Calculated properties

compound	method	result
Re (10-10) (P6_3/mmc)/Al2O3 (100) (C2/m) stack	r²SCAN+rVV10	shortest distance across 2.21 Å; interface dipole 1.33 eV
P4/nmm SrHBr(001) on P212121 Rb2S5(001)	r²SCAN+rVV10	work of separation 0.212 J/m²; shortest distance across 3.18 Å; interface dipole 0.519 eV
CoSi (100) (P2_13)/InGaAs2 (100) (P-4m2) [zincblende (110)] stack	r²SCAN+rVV10	shortest distance across 2.34 Å; interface dipole 0.0467 eV
Ni(001) on B2O3(01−11) (trigonal boria structure)	r²SCAN+rVV10	spacing 1.89 Å